Formula & Space group & Case & Functional & Remark & Highest phonon wavenumber at q = 0 (without LO–TO splitting) [cm-1] \\
\hline
Sr$_{2}$AlTaO$_{6}$ & Fm$\bar{3}$m & on the lattice of Ba2AlTaO6 & r²SCAN+D3(BJ) & without LO-TO splitting & 798 \\
Na$_{6}$B$_{2}$AsP$_{3}$ & R3 & - & DFT-r2SCAN & without LO-TO splitting & 1104 \\
NaAgTiF$_{6}$ & P312 & - & r²SCAN+D3(BJ)-ATM & without LO-TO splitting & 586 \\
Nb$_{2}$NiAl$_{3}$ & R$\bar{3}$m & - & PET-OMat-S (machine-learned potential) & without LO-TO splitting & 517 \\
Mg$_{2}$Pd$_{3}$Sb & P$\bar{3}$m1 & +2.4% biaxial strain in the (0001) plane & DFT-PBEsol & without LO-TO splitting & 268 \\
V$_{2}$AlC MAX phase & P6$_{3}$/mmc & -3% uniaxial strain along [11-20], other dimensions held & DFT-r2SCAN & without LO-TO splitting & 736 \\
VPd$_{2}$Au & P4/mmm & +1.5% uniaxial strain along [100] & rev-vdW-DF2 & without LO-TO splitting & 264 \\
HfTa$_{2}$S$_{5}$Se & P3m1 & - & rVV10 & without LO-TO splitting & 344 \\
Ta$_{5}$Ru$_{3}$ & Cmmm & - & DFT-PBEsol & without LO-TO splitting & 219 \\
CaAu$_{2}$Ge$_{2}$ & I4/mmm & - & DFT-PBEsol & without LO-TO splitting & 247 \\
alpha′-Ag$_{3}$In & Pm$\bar{3}$m & +1% uniaxial strain along [111], other dimensions held & DFT-PBEsol & without LO-TO splitting & 154 \\
LiInS & Cmcm & - & DFT-r2SCAN & without LO-TO splitting & 289 \\